Compound; Space group; Theory; Remark; Net magnetic moment [μB/atom]
AlNbO3; P21; r2SCAN; -; 0.00
ThCdAs2; P3m1; r²SCAN+rVV10; -; 0.00
Mg3NiO4; Pm-3m; r²SCAN+U; -; 0.00
PbSbF7; P-1; r2SCAN; -; 0.00
W3AlB3; Cmcm; r2SCAN; -; 0.00
Ca9ReO9; P4/nmm; r2SCAN; -; 0.00
NaCrAs; P4/nmm; r²SCAN+rVV10; -; 0.00
CuGe3SbTe; P3m1; r²SCAN+rVV10; -; 0.00
MgZnS2; P3m1; r2SCAN; -; 0.00
α-Sr2Cu(BO3)2; -; r2SCAN; the magnetic order is undecided; 0.09
NaLiPt4Al8; R-3m; r2SCAN; -; 0.00
YCoAl; Pnma; PBEsol; -; 0.00